Simulation summary

Formula	Symmetry	Case	Method	Remark	Result
tetragonal Ba3SnO5	P4/ncc	K at the Ba position	r2SCAN, against HSE06's band edges	-	dopant acceptor ionization energy EA − EV 0.85 eV; min(ET − EV, EC − ET) for the deepest defect level 0.85 eV
trigonal DySnSbO6	P312	Ga at the Sn position	r2SCAN, against HSE06's band edges	4f levels left out	dopant acceptor ionization energy EA − EV 1.48 eV